[r²SCAN+U] K4Fe3F12 (potassium iron fluoride) in C2/m, #12 (remark: has imaginary modes): most imaginary phonon frequency = -201 cm-1, max. phonon frequency = 585 cm-1, highest longitudinal-optic mode frequency at the Brillouin zone centre = 585 cm-1
[DFT (r2SCAN)] Bi16O25 (bismuth oxide) in I-42m, #121 (remark: has imaginary modes): most imaginary phonon frequency = -367 cm-1